Calculated properties

Formula  Symmetry  experiment  Theory  Remark  Formation energy from the elements [eV/atom]
Gd4IrSn  F-43m  -  PBE+U  -  -0.6
In2AlAs3  P3m1  -  PBEsol  -  -0.3
zinc-blende GaSb  -  formation enthalpy -41.8 kJ/mol (298 K)  r2SCAN+rVV10  -  -0.2
CuSnO2  P4mm  -  PBE+D3(BJ)  -  -0.8
ScNbO4  P-4m2  -  RPBE  doubtful: it includes the strain energy of another functional's geometry  -2.9
Y5Si3C  P6_3/mcm  -  revPBE  doubtful: it includes the strain energy of another functional's geometry  -0.7
Pt3NiAl4  R3  -  PBEsol  -  -0.9
τ-Mo2Co21B6  -  -  PBE  -  -0.2